First-principles data

With HSE06, we obtain for Ag2CdGeS3Se (Cm, no. 8) an elastic Debye temperature of 219.9 K. Calculations on Cd4ZnS4Te (Imm2) with GGA-PBEsol yield an elastic Debye temperature of 212.8 K. With HSE06, we obtain for Au2Ba (Imma, no. 74) (fixed BaHg2 cell) an elastic Debye temperature of 127.4 K. Calculations on CdMg5 (Amm2, no. 38) (fixed Mg5In cell) with r²SCAN yield an elastic Debye temperature of 314.8 K. Calculations on O5TiW (Pmc2_1, no. 26) with GGA-PBEsol yield an elastic Debye temperature of 241.4 K. Calculations on ordered Ge0.5Si0.5O2 (Cmmm, no. 65) with GGA-PBEsol yield an elastic Debye temperature of 903.2 K. With GGA-PBEsol, we obtain for yavapaiite-type GeO8P2Sr (C2/m, no. 12) an elastic Debye temperature of 537.4 K. With GGA-PBEsol, we obtain for HgS3Se2Zn4 (Imm2, no. 44) an elastic Debye temperature of 265.4 K.